Simulation summary

Q: What does ωB97M-V/SMD//B3LYP-D4 give for TS2 for HF-assisted Si–O hydrolysis of Si(OSiH3)2F-OSiH3 (SiO2 cluster model) in water (3 further explicit waters, etchant at 1 mol/L, associative path; at this point: Si-O breaks and 3 H transfers)?
A: The Si–O(leaving group) Wiberg bond index is 0.48, the intrinsic atomic orbital partial charge on the central silicon atom is 1.92 e and the IAO partial charge of the leaving oxygen atom is -0.95 e.

Task: estimate the ωB97M-V/SMD//B3LYP-D4 result for the third intermediate in the aqueous cleavage of the Si-O bond of SiF3-OGe(OH)3 (a cluster model of SiGe's oxide) by water (3 further explicit waters, in pure water, associative path; at this point: adduct).
Answer: Si–O(leaving group) Wiberg bond index 0.44, intrinsic atomic orbital partial charge on the central silicon atom 2.04 e and IAO partial charge of the leaving oxygen atom -0.82 e